Computed values

Task: estimate the ωB97X-D3(BJ) result for gaseous TeH(hmds)⁻ (doublet, anion of: (bis(trimethylsilyl)amido)hydridotellurium).
Answer: central atom–ligand distance d(Te–H) 1.651 angstrom, Te–N distance 2.655 angstrom and angle between the Te–H and Te–N bonds 80 °